DFT results

Within r²SCAN+rVV10, SnPtSe4 (P2/m) is found to have a mean spacing of the layers of 5.787 Å.
BiSb₃S₃Te₃ (No. 8) was studied in PBE+D3(BJ), where its mean spacing of the layers equals 9.175 Å.
Within r²SCAN+D3(BJ), a two-dimensional (2D) nanosheet of BeCl₂ (No. 164) (number of layers: 3) (remark: doubtful) is found to have a mean spacing of the layers of 5.730 Å.
Within PBE+D3(BJ), BiSbSeTe₂ (No. 12) is found to have a mean spacing of the layers of 9.851 Å.
Bi2BrI5 (Cm) was studied in PBE+D3(BJ), where its mean spacing of the layers equals 6.871 Å.
Within PBE+D3(BJ), Hf₂Te₃S₃ (No. 6) is found to have a mean spacing of the layers of 9.582 Å.
GeP (No. 12) was studied in PBE+D3(BJ), where its mean spacing of the layers equals 5.955 Å.
Within PBE+D3(BJ), TaReS4 (Pm) is found to have a mean spacing of the layers of 6.017 Å.
Within PBE+D3(BJ), Bi₄SeTe₅ (No. 10) is found to have a mean spacing of the layers of 10.11 Å.
Within PBE+D3(BJ), TiSnS4 (P2/m) is found to have a mean spacing of the layers of 5.567 Å.